Calculated properties

MN12-L gives rhombohedral TaS2 in R-3m an electronic DOS in a window of about ±0.2 eV centered on the Fermi energy of 0.495 states/eV per atom and an average Fermi velocity of 5.358 10⁵ m/s.
DFT-r2SCAN gives orthorhombic TaNb6Au in Amm2 a volume of 18 Å^3/atom.